Calculated properties

1. V2CoS6 [C2/m, #12]: r²SCAN+D3(BJ) mean atomic volume 17.1 Å³/atom
2. InAl2P3 [C2/m], at 0.5 GPa: HSE06 calculated electronic band gap 1.19 eV
3. FeSc2Mg [P4/mmm, #123], biaxial ε_∥ = +1%, (001) plane: PBEsol mean atomic volume 19.0 Å³/atom
4. Al5Ni4Ti [P4/mmm, #123], biaxial ε_∥ = +1%, (001) plane: r2SCAN mean density of states in a window of roughly ±0.2 eV centred on E_F 0.467 states/eV per atom, energy relative to the unstrained structure 1.671 meV atom⁻¹, average in-plane normal stress (+ tensile, − compressive) 2.220 GPa
5. AgNiS2 [P63/mmc]: MS2 mean density of states in a window of roughly ±0.2 eV centred on E_F 0.621 states/eV per atom
6. AlCrF6 [R-3, #148]: PBEsol+SOC maximum local spin moment 2.790 Bohr magnetons, largest absolute orbital contribution to an atom's magnetic moment 0.039 Bohr magnetons
7. NbFeO3 [R-3c, #167]: PET-OMat-S (machine-learned potential) C44 53.37 GPa, Poisson's ratio (Hill) 0.382, polycrystalline P-wave velocity 6.670 km/s, polycrystalline transverse sound velocity 2.920 km/s, Debye temperature derived from elastic moduli 429.3 K
8. ZnMg5S4TeSe [Pm, #6]: r2SCAN volumetric mass density 2.987 g cm⁻³, avg. NN distance r_NN 2.458 Å, a-axis lattice constant 5.754 Å, lattice parameter b 4.084 Å, length of lattice vector c 12.34 Å, lattice parameter β (conventional cell) 90.13 degrees